Calculated properties

With mBJ, we obtain for Cr substituting for Ti in half-Heusler TiPtGe (F-43m) (12.5% Cr) a calculated widest gap near the Fermi level of 0.846 eV and a calculated gap between filled and empty levels of 0.846 eV.

With r2SCAN+D3(BJ), we obtain for monoclinic In₆GaP₅As₂ (No. 8) a calculated widest gap near the Fermi level of 0.403 eV and a calculated gap between filled and empty levels of 0.403 eV.

With HISS+SOC, we obtain for a neutral As_{Ga} center (site 2 of 4) in orthorhombic Ga₄AlAsSb₄ (No. 44) (supercell of 50 atoms) a calculated widest gap near the Fermi level of 0.539 eV and a calculated gap between filled and empty levels of 0.539 eV.

With hybrid DFT (HSE06), we obtain for triclinic Cs₂Se₂O₅ (No. 1) a calculated widest gap near the Fermi level of 5.138 eV and a calculated gap between filled and empty levels of 5.138 eV.

Calculations on a Pt_{Mg} center in B4 MgSe (1 in every 24 substituted) with DD-r2SCANH yield a calculated widest gap near the Fermi level of 2.411 eV, a calculated gap between filled and empty levels of 2.411 eV, a net spin moment of the cell of 2 μB and a largest spin moment on one atom of 1.094 μB. In experiments on undoped MgSe (zinc blende, F-43m), the band gap is 4.05 eV (300 K).

With SCAN+rVV10, we obtain for a neutral Cd-on-Hg antisite (site 1 of 2) in Cd2Hg2ZnS5 (Cm) (50-atom cell) a calculated widest gap near the Fermi level of 0.788 eV and a calculated gap between filled and empty levels of 0.788 eV.

With GFN1-xTB (tight binding), we obtain for rhombohedral B₅PAs₃Sb (No. 160) a calculated widest gap near the Fermi level of 0.873 eV and a calculated gap between filled and empty levels of 0.873 eV.

With hybrid DFT (HSE06), we obtain for a neutral Hᵢ center in trigonal CoPbO₆At (No. 149) (supercell of 27 atoms) a calculated widest gap near the Fermi level of 1.152 eV, a calculated gap between filled and empty levels of 1.152 eV and a net spin moment of the cell of 1 μB.